DFT results

With r2SCAN meta-GGA, we obtain for the (10-10) surface of TiV2 in P63/mmc (4.3 Å film) an average nearest-neighbor distance ⟨d_NN⟩ of 2.513 Å, a film thickness t from the outermost nuclear positions of 2.778 Å and a minimum interatomic distance of 2.384 Å.
With DFT (PBEsol), we obtain for a slab model of the (001) surface of MgAs2 (ca. 8 Å thick, outermost arsenic exchanged for antimony) an average nearest-neighbor distance ⟨d_NN⟩ of 2.503 Å, a thickness t measured between outermost atomic centres of 7.112 Å and a distance from a substituent to the closest unsubstituted atom of the slab of 2.595 Å.
Calculations on the (11-20) surface plane of BaSr2Mg2In2 in #166 (13.0 Å thick) with r2SCAN meta-GGA yield an average nearest-neighbor distance ⟨d_NN⟩ of 3.151 Å, a film thickness t from the outermost nuclear positions of 10.94 Å and a minimum interatomic distance of 2.912 Å.
Calculations on the (010) surface plane of Sn5BiSe6 in #12 (12.4 Å thick) with r2SCAN meta-GGA yield an average nearest-neighbor distance ⟨d_NN⟩ of 2.799 Å, a film thickness t from the outermost nuclear positions of 10.61 Å and a minimum interatomic distance of 2.774 Å.